DFT results

Task: estimate the r2SCAN meta-GGA result for wurtzite-stannite Cu₂CdSnSe₄.
Answer: density 5.70 g/cm³, energy above competing phases 12 meV/atom and cohesive energy 3.23 eV/atom
Measurements on Cu2CdSnSe4 (stannite, I-42m) find a density of 5.778 g/cm³ (300 K, X-ray).

Q: What does r2SCAN meta-GGA give for the (11-3) surface of Mg3WO6 (space group P21/c)?
A: The surface energy is 1.18 J/m².